crystal & space group & theory & result \\
\hline
triclinic CsMo(AsO4)2 & P-1 & DFT-HSE06 & theoretical smallest valence-to-conduction band separation at the same k-point 1.86 eV \\
Hf2Rh5As & Pbam & DFT-r2SCAN & plasma frequency ωp 0.77 eV; √⟨v_F²⟩ 2.39 ×10⁵ m/s; ρ0λ product 234 ×10⁻¹⁶ Ω m²; min. plasma freq. 0.57 eV; largest intraband plasma frequency 0.93 eV; resistivity scaling figure of merit ρλ for the best axis 157 ×10⁻¹⁶ Ω m² \\
orthorhombic SrNiIrAl5 & Imm2 & DFT-r2SCAN & occupation n_3d per Ni atom 8.9; occupied Ni 3d band center relative to the Fermi level -2.22 eV; occupation n_5d per Ir atom 8.3; occupied Ir 5d band center relative to the Fermi level -3.26 eV; occupation n_3p per Al atom 2.3; occupied Al 3p band center relative to the Fermi level -3.30 eV \\
triclinic BiMgO(AsO4) & P-1 & DFT-r2SCAN & occupation n_4p per As atom 1.2; DOS-weighted average of E − E_VBM over occupied As 4p states -4.77 eV; occupation n_2p per O atom 5.1; DOS-weighted average of E − E_VBM over occupied O 2p states -2.40 eV \\
monoclinic C4H12Br4PtS2 & P2_1/c & r2SCAN+rVV10 shifted to the HSE06 gap & direct absorption onset at α = 1 μm⁻¹ 2.94 eV; theoretical optical absorption onset relative to Eg 0.15 eV; direct absorption onset at α = 10 μm⁻¹ 3.08 eV; direct absorption coefficient at 589 nm 0.00 per μm; theoretical maximum power conversion efficiency of a 0.5 μm thick solar cell from direct absorption 5.1 % \\
trigonal FeIrCl6 & P-31c & r2SCAN+U+rVV10 & ab-plane hole mass 4.4 m_e; c-axis hole effective mass 4.9 m_e \\
SrCaPd2Zn2 & P-3m1 & DFT-r2SCAN & formation energy -0.58 eV per atom \\
Ti4AuZn5 & C2/m & DFT-r2SCAN & nearest-neighbour Ti–Zn distance 2.75 Å; nearest-neighbour Au–Zn distance 2.78 Å; smallest zinc–zinc separation d_min 2.79 Å \\